ωB97M-V//PBE0-D3(BJ) predicts that the gas-phase reaction Sn(iPr)(NMe2)3 → SnH(NMe2)3 + propene (remark: not checked against measurements) has a one-step enthalpic barrier at 298 K of 301.1 kJ/mol, a Gibbs free energy of activation at 298 K and 1 bar (one step) of 303 kJ/mol, a Gibbs free energy of activation at 500 K and 1 bar (one step) of 303 kJ/mol and a Gibbs free energy of activation at 700 K and 1 bar (one step) of 302 kJ/mol.

ωB97M(2)//PBE0-D3(BJ) gives the gas-phase reaction Sn(OtBu)4 → Sn(OH)(OtBu)3 + Me2C=CH2 (remark: not checked against measurements) a one-step enthalpic barrier at 298 K of 235.3 kJ/mol.

PBE0-D3(BJ)//ωB97X-D3(BJ) gives the gas-phase ligand exchange Si(CH3)4 + AlH3 → SiH(CH3)3 + AlH2(CH3) (remark: not checked against measurements) an enthalpy of the singlet transition state relative to the separated reactants at 298 K of 76.2 kJ/mol.

PBE0-D3(BJ) predicts that the gas-phase reaction AsF3 + NH3 → AsF2(NH2) + HF (remark: not checked against measurements; the barrier from the reactants' complex may be much higher) has an enthalpy of activation at 298 K (one step, relative to separated reactants) of 44.0 kJ/mol and a single-step activation entropy from isolated reactants at T = 298 K, p = 1 bar of -142 J/(mol K).

PBE0-D3(BJ) predicts that the gas-phase reaction TeHMe → Te + CH4 (remark: not checked against measurements; the products need a change of spin) has a one-step enthalpic barrier at 298 K of 163.4 kJ/mol and a ΔS^‡ for one step at 298 K, 1 bar of -2 J/(mol K).

PBE0-D3(BJ) predicts that the gas-phase reaction AlH2(NHtBu) → AlH2(NH2) + Me2C=CH2 (remark: not checked against measurements) has a one-step enthalpic barrier at 298 K of 298.0 kJ/mol and a ΔS^‡ for one step at 298 K, 1 bar of 3 J/(mol K).

PW6B95-D3(BJ)//ωB97X-D3(BJ) gives the gas-phase abstraction Mo(PhEt)2 + H → Mo(cyclo[C(CH2CH2)CHCHCHCHCH])(PhEt) + H2 (PhEt: ethylbenzene) (remark: the same calculation in ωB97M-V missed its lab check on activation energies) an activation enthalpy at 298 K relative to the separated reactants on the doublet surface of 33.3 kJ/mol.

ωB97M-V//ωB97X-D3(BJ) predicts that the gas-phase oxidative-addition pathway from PtCl₂(CO)₂ + SiH₄ to PtH(SiH₃)Cl₂(CO)₂ (remark: this method missed its lab check on activation energies) has an enthalpy of the singlet transition state relative to the separated reactants at 298 K of 79.3 kJ/mol.